First-principles data

Compound & Space group & Theory & Density-of-states mass of the electrons [mₑ] & Electrons' least distance to the next band, among the states near their edge [eV] & Electron mass in the lightest direction [mₑ] & Electron mass in the heaviest direction [mₑ] & Electrons' distance to the next band at their edge [eV] & Density-of-states mass of the holes [mₑ] \\
\hline
orthorhombic Cu2SO4 & Fddd, orthorhombic & r²SCAN+D4 & 0.92 & 0.90 & 0.52 & 1.27 & 1.13 & 7.82 \\